Relaxed structures from a DFT study of Al(C2H5)3 adsorbed on Al-terminated Al3Ta(110) precovered with 5.0 C2H5 per nm²

They can include metastable forms and reference structures, such as a clean host or a free molecule. Learned potentials proposed many of the starting structures, and made any amorphous part.

A slab (Al66C14H35Ta18), relaxed in rev-vdW-DF2 with the first 48 atoms held:
133
Lattice="10.8783 0 0 -2.7196 12.8247 0 0 0 30" pbc="T T F"
Al 1.36 2.138 6
Al 4.079 2.138 6
Al 6.799 2.138 6
Al 9.518 2.138 6
Al -1.36 6.412 6
Al 1.36 6.412 6
Al 4.079 6.412 6
Al 6.799 6.412 6
Al -1.36 10.687 6
Al 1.36 10.687 6
Al 4.079 10.687 6
Al 6.799 10.687 6
Al 0 0 7.36
Ta 2.72 0 7.36
Al 5.439 0 7.36
Ta 8.159 0 7.36
Ta 0 4.275 7.36
Al 2.72 4.275 7.36
Ta 5.439 4.275 7.36
Al 8.159 4.275 7.36
Al 0 8.55 7.36
Ta 2.72 8.55 7.36
Al 5.439 8.55 7.36
Ta 8.159 8.55 7.36
Al 1.36 2.138 8.72
Al 4.079 2.138 8.72
Al 6.799 2.138 8.72
Al 9.518 2.138 8.72
Al -1.36 6.412 8.72
Al 1.36 6.412 8.72
Al 4.079 6.412 8.72
Al 6.799 6.412 8.72
Al -1.36 10.687 8.72
Al 1.36 10.687 8.72
Al 4.079 10.687 8.72
Al 6.799 10.687 8.72
Ta 0 0 10.079
Al 2.72 0 10.079
Ta 5.439 0 10.079
Al 8.159 0 10.079
Al 0 4.275 10.079
Ta 2.72 4.275 10.079
Al 5.439 4.275 10.079
Ta 8.159 4.275 10.079
Ta 0 8.55 10.079
Al 2.72 8.55 10.079
Ta 5.439 8.55 10.079
Al 8.159 8.55 10.079
Al 4.061 10.684 11.338
Al 1.369 2.133 11.37
Al 6.802 2.136 11.362
Al 1.371 6.42 11.364
Al 6.82 6.41 11.364
Al 4.079 2.143 11.491
Al 9.528 2.13 11.497
Al -1.341 6.425 11.5
Al 4.088 6.407 11.483
Al -1.383 10.689 11.463
Al 1.351 10.699 11.478
Al 6.768 10.672 11.473
Ta 2.68 0.009 12.729
Ta 0.067 4.283 12.742
Ta 5.506 4.274 12.742
Ta 8.133 8.542 12.724
Ta 2.715 8.556 12.732
Ta 5.386 12.812 12.746
Al 5.418 8.504 12.946
Al 5.382 0.047 12.967
Al 2.797 4.267 13.024
Al 8.239 4.289 13.015
Al -0.019 8.623 13.047
Al 8.107 12.765 13.062
Al 1.382 2.116 13.948
Al 6.825 2.145 13.949
Al 1.386 6.428 13.948
Al 4.035 10.682 13.916
Al 6.838 6.426 13.951
Al -1.322 6.425 14.347
Al 4.117 6.37 14.338
Al 6.719 10.62 14.281
Al -1.403 10.66 14.29
Al 1.347 10.804 14.302
Al 4.094 2.138 14.356
Al 9.543 2.176 14.353
H 5.069 9.54 15.993
C 6 10.124 16.139
C -1.468 10.77 16.321
C 1.925 10.947 16.251
H 2.854 11.549 16.297
C 4.229 2.108 16.371
C 9.527 2.313 16.369
C 4.106 6.301 16.36
C -1.354 6.611 16.361
H 2.858 8.976 16.434
H -2.441 12.72 16.491
H -0.68 12.801 16.512
H 8.659 2.952 16.617
H 5.985 3.395 16.645
H 0.165 3.877 16.578
H 2.422 4.924 16.643
H 7.365 6.909 16.635
H -1.081 7.663 16.567
H 6.711 9.385 16.552
H 3.883 1.114 16.701
H 6.353 1.655 16.675
H 3.482 2.833 16.745
H 4.878 5.567 16.65
H 1.966 6.64 16.72
H 4.447 7.279 16.743
H 8.558 10.173 16.678
H -0.571 10.256 16.701
H 5.127 12.062 16.681
H 9.293 1.317 16.782
H 0.793 2.241 16.839
H -0.553 5.987 16.792
H 1.17 11.562 16.768
H 7.894 5.226 16.859
C -1.539 12.199 16.852
C 5.603 2.413 16.972
C -0.084 2.893 17.004
C 2.761 5.917 16.983
C 8.185 6.277 17.027
H 1.191 9.026 17.01
C 2.127 9.609 16.963
C 5.743 11.263 17.129
H 6.681 11.731 17.459
H 2.484 9.736 17.999
H 5.217 10.909 18.031
H -1.556 12.239 17.956
H 5.591 2.419 18.076
H -0.184 3.019 18.096
H 2.802 5.886 18.086
H 8.206 6.437 18.119
